{"formula": "ordered LiBr0.5Cl0.5", "sg": "P3m1", "xc": "an optimally tuned hybrid (PBE-based)", "tuned amount of Fock exchange in the short range [%]": 52.4, "second central moment of the Wannier function used in the tuning procedure [Å²]": 1.67}
{"formula": "Rb2HgO2", "sg": "I4/mmm", "xc": "an optimally tuned hybrid (PBE-based)", "tuned amount of Fock exchange in the short range [%]": 22.5, "second central moment of the Wannier function used in the tuning procedure [Å²]": 1.64}